Q: What does LAK on r2SCAN geometries give for a Zn atom (bonded to 4 O; 2.40 Å from the defect) at an O vacancy (charge +2; the missing O was bonded to 1 In, 1 Ga and 1 Zn; nearest metals In at 2.3 Å, Zn at 2.4 Å, Ga at 2.8 Å, In at 3.1 Å and Ga at 3.4 Å) in low-density a-InGaZnO4 model with ρ = 5.24 g·cm⁻³ (remark: such values missed their lab check; a learned potential made the glass)?
A: The quadrupole coupling C_Q of ⁶⁷Zn is 40.9 MHz.